methylated amorphous SiO2 with 2.8 Si-CH3/nm² and 1.4 OH/nm² (model of SiOCH), reaction RuCpEt(CO)2 → Ru(C5H5)Et(CO)* + CO (RuCpEt(CO)2 = dicarbonyl(cyclopentadienyl)(ethyl)ruthenium) at a full inhibitor layer of (dimethylamino)trimethylsilane (bound by SiMe3(NMe2) + H* → SiC3H9* + C2H7N; 0.7 per nm²), 1.45 nm² supercell by r²SCAN+rVV10 (remark: an unconfirmed saddle; one patch of a glass that a learned potential made; the slab may have a lower form) -> Bader atomic charge of the O atom taking part in the reaction, at the transition state -1.68 e, Bader atomic charge of the Ru atom taking part in the reaction, at the transition state 0.81 e, Bader atomic charge of the C atom taking part in the reaction, at the transition state 1.15 e
amorphous Al2O3 with 7.2 OH per nm², reaction O-H* + MoCl5 → O-MoCl4* + HCl at a full inhibitor layer of (dimethylamino)dimethyl(octyl)silane (bound by SiMe2(nOct)(NMe2) + H* → SiC10H23* + C2H7N; 2.7 per nm²), less one molecule per cell,, 1.11 nm² cell by r²SCAN+rVV10 (remark: energies may be too low, as the slab itself rearranged; one patch of a glass that a learned potential made; the slab has a lower form) -> Bader atomic charge of the O atom taking part in the reaction, at the transition state -1.26 e, Bader atomic charge of the H atom taking part in the reaction, at the transition state 0.49 e, Bader atomic charge of the Mo atom taking part in the reaction, at the transition state 2.20 e, Bader atomic charge of the Cl atom taking part in the reaction, at the transition state -0.50 e
hydroxylated monoclinic ZrO2(-111), with 4.5 bridging OH per nm², reaction O-[C3H9Si]* + MoO2Cl2 → O-MoO2Cl* + [C3H9Si]Cl at a full inhibitor layer of (dimethylamino)trimethylsilane (bound by SiMe3(NMe2) + H* → SiC3H9* + C2H7N; 3.0 per nm²), 1.33 nm² cell by r²SCAN+rVV10 -> Bader atomic charge of the O atom taking part in the reaction, at the transition state -1.25 e, Bader atomic charge of the Si atom taking part in the reaction, at the transition state 2.96 e, Bader atomic charge of the Mo atom taking part in the reaction, at the transition state 2.59 e, Bader atomic charge of the Cl atom taking part in the reaction, at the transition state -0.65 e
clean monoclinic HfO2(001) surface, etch step *HfF2 + HF(g) → *HfF2-F + H (on 1 O) (HF splitting its H-F bond; once the site has reacted with 2 HF), 1.06 nm² surface cell by r²SCAN+rVV10 (remark: the saddle covers only a later part of the step; the saddle may be that of another motion; the surface is metastable, as it has a lower form) -> qTS(O) of the reacting atom (Bader) -1.35 e, qTS(Hf) of the reacting atom (Bader) 2.75 e, qTS(F) of the reacting atom (Bader) -0.81 e, qTS(H) of the reacting atom (Bader) 0.63 e
amorphous MoO3 with 4.1 OH per nm² (a model of molybdenum's native oxide), reaction O-H* + Mo(NMe2)4 → O-Mo(NMe2)3* + HNMe2 (Mo(NMe2)4 = tetrakis(dimethylamido)molybdenum), 1.46 nm² cell by r²SCAN+rVV10 (remark: a structure isn't fully relaxed; an unconfirmed saddle; one patch of a glass that a learned potential made) -> Bader atomic charge of the O atom taking part in the reaction, at the transition state -1.16 e, Bader atomic charge of the H atom taking part in the reaction, at the transition state 0.58 e, Bader atomic charge of the Mo atom taking part in the reaction, at the transition state 2.40 e, Bader atomic charge of the N atom taking part in the reaction, at the transition state -1.15 e
amorphous Ta2O5 film surface with an areal OH density of 4.7/nm², reaction [C5H7O2]* + Ru(tmm)(CO)3 → [C5H7O2]Ru(tmm)(CO)2* + CO (Ru(tmm)(CO)3 = tricarbonyl(trimethylenemethane)ruthenium) at a full inhibitor layer of acetylacetone (enol) (bound by Hacac + OH* → C5H7O2* + H2O; 3.1 per nm²), less one molecule per cell,, 1.27 nm² supercell by r²SCAN+rVV10 (remark: one patch of a glass that a learned potential made; the slab has a lower form) -> Bader atomic charge of the O atom taking part in the reaction, at the transition state -1.23 e, Bader atomic charge of the Ru atom taking part in the reaction, at the transition state 0.87 e, Bader atomic charge of the C atom taking part in the reaction, at the transition state 1.17 e
amorphous TiO2 film surface with an areal OH density of 4.1/nm², reaction O-[C3H9Si]* + Ti(NMe2)4 → O-Ti(NMe2)3* + [C3H9Si]NMe2 (Ti(NMe2)4 = tetrakis(dimethylamido)titanium) at a full inhibitor layer of (dimethylamino)trimethylsilane (bound by SiMe3(NMe2) + H* → SiC3H9* + C2H7N; 3.4 per nm²), less one molecule per cell,, 1.46 nm² supercell by r²SCAN+rVV10 (remark: one patch of a glass that a learned potential made) -> Bader atomic charge of the O atom taking part in the reaction, at the transition state -1.38 e, Bader atomic charge of the Si atom taking part in the reaction, at the transition state 2.98 e, Bader atomic charge of the Ti atom taking part in the reaction, at the transition state 2.11 e, Bader atomic charge of the N atom taking part in the reaction, at the transition state -1.33 e
bare ruthenium(0001), reaction [C6H15O3Si]* + Ru(chd)(CO)3 → [C6H15O3Si]Ru(chd)(CO)2* + CO (Ru(chd)(CO)3 = tricarbonyl(1,3-cyclohexadiene)ruthenium) at a full inhibitor layer of trimethoxy(propyl)silane (bound by Si(nPr)(OMe)3 → SiC6H15O3* + ½ H2; 1.9 per nm²), 1.57 nm² supercell by r²SCAN+rVV10 -> Bader atomic charge of the O atom taking part in the reaction, at the transition state -1.39 e, Bader atomic charge of the Ru atom taking part in the reaction, at the transition state 0.80 e, Bader atomic charge of the C atom taking part in the reaction, at the transition state 1.17 e
β-Si3N4(0001) with 6.0 OH/nm² and 6.0 NH/nm², reaction O-H* + HfCp2Cl2 → O-Hf(C5H5)Cl2* + CpH (HfCp2Cl2 = dichlorobis(cyclopentadienyl)hafnium), 1.50 nm² supercell by r²SCAN+rVV10 (remark: the slab has a lower form) -> Bader atomic charge of the O atom taking part in the reaction, at the transition state -1.48 e, Bader atomic charge of the H atom taking part in the reaction, at the transition state 0.38 e, Bader atomic charge of the Hf atom taking part in the reaction, at the transition state 2.35 e
pristine (100) surface of TiN, reaction [C4H10O3Si]H* + MoCl5 → [C4H10O3Si]MoCl4* + HCl at a full inhibitor layer of butyltrihydroxysilane (bound by Si(nBu)(OH)3 → SiC4H11O3* + ½ H2; 5.6 per nm²), less one molecule per cell,, 1.78 nm² supercell by r²SCAN+rVV10 -> Bader atomic charge of the O atom taking part in the reaction, at the transition state -1.46 e, Bader atomic charge of the H atom taking part in the reaction, at the transition state 0.55 e, Bader atomic charge of the Mo atom taking part in the reaction, at the transition state 1.72 e, Bader atomic charge of the Cl atom taking part in the reaction, at the transition state -0.65 e